Computed values

We ran LDA on ZrO2 in the tetragonal P42/nmc structure with Pr replacing 12.5% of the cations, charge-balanced by vacancies on 3.12% of the O sites (fully relaxed, single Zr28Pr4O62 SQS) (remark: not checked against measurements) and found that its pseudocubic short-axis length is 5.096 Å, its median of the three pseudocubic lattice parameters is 5.100 Å and its long-axis lattice parameter of the pseudocubic cell is 5.122 Å. When a Ga atom (bonded to 4 O; 3.52 Å from the defect) at an O vacancy holding one H (charge -1; as H on metal; the missing O was bonded to 3 Ga; nearest metals Ga at 1.8 Å, Ga at 1.8 Å, Ga at 2.0 Å, Ga at 3.3 Å and Ga at 3.6 Å) in amorphous InGaO_x (In/Ga = 1/5) is calculated with r²SCAN (remark: not checked against measurements; a learned potential made the glass; metals trap two of the electrons, and in HSE06 such forms are almost never as stable as charge +1; without the cell's charged background, about 0.2 eV higher per unit of positive charge; with the core hole its sign may differ), the initial-state Ga 1s core-level shift (CLS) from the mean Ga binding energy in the defect-free film is -0.05 eV and the initial-state Ga 1s core-level binding energy shift relative to the same atom in the defect-free structure is 0.10 eV.